First-principles data

Calculations on the point defect Zr_C in cubic carbon in No. 227 (lowest-energy configuration for each charge state) with HSE06 yield an ε(0/−1) − Ev of 4.86 eV, a shift per unit pressure of the (0/-1) defect level measured from the valence band edge, ET − EV of 4 meV/GPa and a pressure derivative of the (0/-1) level depth below the conduction-band minimum of 2 meV/GPa.
With r²SCAN with HSE06 band edges, we obtain for Ca on Ti's site in tetragonal PbTiO3 in P4mm (remark: the host's gap is unsure; the carriers probably lie mostly on the host's atoms) an ε(0/−2) − Ev of 0.30 eV and an Ec − ε(0/−2) of 2.75 eV.
With HISS, we obtain for a nearest-neighbor Li_Zn–Al_Ga pair in monoclinic IGZO in No. 10 (ordered cation arrangement, net magnetization 1 μB (q = 0), 0 μB (q = -1)) (remark: the pair isn't bound at some charges; this method missed its lab check) an ε(0/−1) − Ev of 1.00 eV and an Ec − ε(0/−1) of 3.04 eV.
With r2SCAN, we obtain for a nearest-neighbor Sc_Hf–S_O pair in monoclinic hafnium oxide in No. 14 (lowest-energy configuration for each charge state) (remark: not checked against measurements) an ε(+1/−1) − Ev of 1.56 eV, a shift per unit pressure of the (+1/-1) defect level measured from the valence band edge, ET − EV of -2 meV/GPa and a pressure derivative of the (+1/-1) level depth below the conduction-band minimum of 7 meV/GPa.
Calculations on Co on La's site in hexagonal La2O3 in P-3m1 (net spin 4 μB at charge 0 and 3 μB at charge -1) with HSE06 yield an ε(0/−1) − Ev of 2.10 eV and an Ec − ε(0/−1) of 3.14 eV.
With r²SCAN with HSE06 band edges, we obtain for the point defect Br_F in rhombohedral aluminum fluoride (remark: the host's gap may be too narrow) an ε(+1/0) − Ev of 3.33 eV and an Ec − ε(+1/0) of 7.18 eV.
Calculations on the point defect Bi_Cd in cubic ordered Mg0.75Cd0.25Te in No. 215 (chemically ordered alloy) with G0W0 from r²SCAN + r²SCAN+rVV10 relaxation energies (remark: spin-orbit coupling matters here, and is left out; the host's gap may be too narrow; not converged with the cell's size; not checked against measurements) yield an ε(+1/0) − Ev of 2.18 eV and an ε(0/−1) − Ev of 2.58 eV.
With r²SCAN with HSE06 band edges, we obtain for the point defect Ir_Sc in C-type scandium oxide (at the 8a Wyckoff position with 6 O nearest neighbours, average distance 2.12 Å) (remark: spin-orbit coupling matters here, and is left out; less sure for a partly filled d or f shell; the host's gap may be too narrow) an ε(+3/+2) − Ev of 0.89 eV, an Ec − ε(+3/+2) of 4.80 eV, an ε(+2/+1) − Ev of 1.68 eV, an Ec − ε(+2/+1) of 4.02 eV, an ε(+1/0) − Ev of 2.38 eV and an Ec − ε(+1/0) of 3.32 eV.
With HSE06, we obtain for the point defect C_Ga in cubic ordered Ga0.75Al0.25P in No. 215 (chemically ordered alloy) (remark: this method missed its lab check) an ε(+1/−1) − Ev of 1.54 eV and an Ec − ε(+1/−1) of 0.75 eV.
With HSE06, we obtain for P on N's site next to interstitial F in wurtzite GaN in P63mc (net spin 0 μB at charge +1 and 1 μB at charge 0) (remark: one charge is never the lowest (negative U)) an ε(+1/0) − Ev of 1.78 eV and an Ec − ε(+1/0) of 1.43 eV.
Calculations on the point defect Y_Ti in rhombohedral barium titanate with HSE06 (remark: the host's gap is unsure; not checked against measurements) yield an ε(+1/−1) − Ev of 0.75 eV and an Ec − ε(+1/−1) of 3.41 eV.
Calculations on the point defect O_i in β-gallium oxide in No. 12 (net magnetization 1 μB (q = +1), 0 μB (q = 0)) with HSE06 yield an ε(+1/0) − Ev of 1.46 eV and an Ec − ε(+1/0) of 2.75 eV.